Q: What does DFT-PBEsol give for the (10-11) NiPd2Sn4 surface in R-3m (14.4 Å thick film)?
A: The DOS within ~0.2 eV of EF is 0.469 states/eV per atom.

Task: estimate the HSE12s result for the (1 0 0) Ge2NbNi surface in P4/nmm (11.0 Å thick film).
Answer: DOS within ~0.2 eV of EF 0.244 states/eV per atom, spin polarisation of the electronic states near the Fermi level 35.48 % and highest spin moment of any atom 1.040 μB

Task: estimate the DFT-PBEsol result for the (11-20) surface of Sc4RhAu2Ag in R-3m (4.7 Å film).
Answer: DOS within ~0.2 eV of EF 0.919 states/eV per atom

Task: estimate the N12 result for Nb3Ru4Cu in I4/mmm.
Answer: DOS within ~0.2 eV of EF 0.376 states/eV per atom

Q: What does vdW-DF3-opt2 give for Au2La2Ni in C2/m?
A: The DOS within ~0.2 eV of EF is 0.586 states/eV per atom.

Q: What does optPBE-vdW give for CCr2Si2Y2 in C2/m?
A: The DOS within ~0.2 eV of EF is 0.425 states/eV per atom.

Q: What does DFT-PBEsol give for the (100) surface of LaAg5Zn7 in C2 (4.6 Å film)?
A: The DOS within ~0.2 eV of EF is 0.556 states/eV per atom.

Task: estimate the BEEF-vdW result for the (11-20) InSc2Se surface in P6_3/mmc (7.3 Å thick film).
Answer: DOS within ~0.2 eV of EF 0.863 states/eV per atom

Q: What does DFT-r2SCAN give for the (1 0 1) NiPd5 surface in P4/mmm (7.9 Å thick film)?
A: The DOS within ~0.2 eV of EF is 1.058 states/eV per atom, the spin polarisation of the electronic states near the Fermi level is -61.82 % and the highest spin moment of any atom is 1.236 μB.

Q: What does r2SCAN-L give for the (110) surface of Sc5Ru4Au in P4/mmm (9.1 Å film)?
A: The DOS within ~0.2 eV of EF is 0.827 states/eV per atom.

Task: estimate the vdW-DF-cx result for a (11-20) film of CaCu2Al (about 10 Å thick).
Answer: DOS within ~0.2 eV of EF 0.551 states/eV per atom

Q: What does DFT-PBEsol give for the (110) surface of Sc5PtIn4 in P4/mmm (9.2 Å film)?
A: The DOS within ~0.2 eV of EF is 0.792 states/eV per atom.

Q: What does DFT-PBEsol give for the (1 0 0) CuGa2LaMg surface in I-4m2 (6.4 Å thick film)?
A: The DOS within ~0.2 eV of EF is 0.713 states/eV per atom.

Task: estimate the DFT-PBEsol result for the (10-11) Se2Y3 surface in R-3c (11.3 Å thick film).
Answer: DOS within ~0.2 eV of EF 0.871 states/eV per atom

Task: estimate the DFT-r2SCAN result for the (10-10) surface of Zr2Ga in P63/mmc (16.7 Å film).
Answer: DOS within ~0.2 eV of EF 1.141 states/eV per atom

Task: estimate the HISS result for the (10-10) Mg3Rh4V surface in R-3m (6.2 Å thick film).
Answer: DOS within ~0.2 eV of EF 0.427 states/eV per atom